Simulation summary

Task: estimate the r2SCAN molecular dynamics result for one impact of a neutral 50 eV Kr atom on surface-fluorinated monoclinic HfO2(-111) (F areal density 18.3 nm⁻²) (incident along the normal, on a line that passes 1.14 Å from F 1.0 Å above the top and 1.30 Å from Hf 0.5 Å below the top, slab at 0 K) (remark: not checked against measurements; one trajectory, not a mean).
Answer: kinetic energy of the scattered Kr 3.49 eV, final-to-initial energy ratio of scattered Kr 7.0 %, polar exit angle θf of scattered Kr, measured from the normal 12 degrees and scattering angle θ of reflected krypton (from the direction of incidence) 168 degrees